formula & symmetry & system & theory & density of states within about 0.2 eV of the Fermi level [states/eV per atom] \\
\hline
CaCu$_{2}$C$_{2}$ & Fddd, orthorhombic & cell parameters taken from CaRu$_{2}$C$_{2}$ & GGA-PBEsol & 0.571 \\